Computed values

Formula  Space group  Functional  Result
MgNi2O4  I41/amd  r2SCAN+U  formation energy per atom -1.56 eV/atom
K₂Sr₈Te₉  R3̄m, No. 166  G0W0 from r2SCAN (with r2SCAN's spin-orbit coupling added)  smallest direct bandgap in single-shot GW (G₀W₀) with spin–orbit effects 3.26 eV; calculated minimum direct gap minus fundamental gap from G0W0 with spin-orbit coupling 0.17 eV